1. amorphous InGaZnO4 of low density (4.75 g/cm³), H atom (neighbours Zn at 1.69 Å (which has 2 O), In at 1.84 Å (5 O); nearest O at 2.84 and 2.90 Å) at an O vacancy holding one H (charge -1; as H on metal; the missing O was bonded to 2 In and 1 Zn; nearest metals Zn at 1.8 Å, In at 2.3 Å, In at 2.3 Å, Ga at 3.2 Å and Ga at 3.7 Å): LAK on r2SCAN geometries (remark: such values missed their lab check, which had only other elements; a learned potential made the glass; metals trap two of the electrons, and in HSE06 such forms are almost never as stable as charge +1) electric quadrupole coupling constant C_Q of the ²H nucleus 0.077 MHz, EFG tensor asymmetry 0.15